With DD-PBE0 on HSE06 geometries, we obtain for a Pd dopant on a Sn site in tetragonal rutile tin(IV) oxide (charge +1, spin 1/2, about C2v symmetry, nucleus: Sn with 6 O at 2.06 to 2.13 Å, 4.84 Å from the atom with the most spin) (remark: the isotropic part lacks core polarization) a Fermi contact term of the ¹¹⁹Sn hyperfine interaction of 5.33 MHz and an anisotropic ¹¹⁹Sn hyperfine coupling constant b (A∥ = a + 2b) of 0.15 MHz.